lanthanum ditelluride in #28 by r²SCAN+rVV10 → crystal density 6.81 g/cm³, energy above the lowest-energy combination of other phases -11 meV/atom, cohesive energy (E_coh) 4.72 eV atom⁻¹, density of states at the Fermi level 0.09 per eV per atom [observed: LaTe2 (Fe2As structure, P4/nmm): density = 6.82 g/cm³]
Na₂Ni(CN)₄·3H₂O in #2 by DFT-r2SCAN → crystal density 1.83 g/cm³, energy above the lowest-energy combination of other phases 156 meV/atom, cohesive energy (E_coh) 4.50 eV atom⁻¹
stronalsite (Al₄Na₂O₁₆Si₄Sr) by DFT-r2SCAN → crystal density 2.91 g/cm³, energy above the lowest-energy combination of other phases -8 meV/atom, cohesive energy (E_coh) 6.18 eV atom⁻¹ [observed: density = 2.95 g/cm³ (stronalsite, minor Ba present, specific gravity)]
Re₃Si₅Y₂ in #128 by DFT-r2SCAN → crystal density 8.80 g/cm³, energy above the lowest-energy combination of other phases -24 meV/atom, cohesive energy (E_coh) 6.05 eV atom⁻¹, density of states at the Fermi level 0.35 per eV per atom
Te₂Zr₃ in #139 by r²SCAN+D4 → crystal density 6.75 g/cm³, energy above the lowest-energy combination of other phases 37 meV/atom, density of states at the Fermi level 0.37 per eV per atom
AuInSe₂ in #121 by r²SCAN+rVV10 → crystal density 7.04 g/cm³, energy above the lowest-energy combination of other phases 16 meV/atom, cohesive energy (E_coh) 3.39 eV atom⁻¹
1T-iridium ditelluride by vdW-DF-cx → crystal density 10.32 g/cm³, energy above the lowest-energy combination of other phases 27 meV/atom, density of states at the Fermi level 0.58 per eV per atom [observed: density = 10.3 g/cm³ (X-ray density)]
Mg₈N₂₃SeZr₁₆ in #6, treated as non-magnetic by DFT-r2SCAN → crystal density 5.98 g/cm³, cohesive energy (E_coh) 6.21 eV atom⁻¹, density of states at the Fermi level 0.185 per eV per atom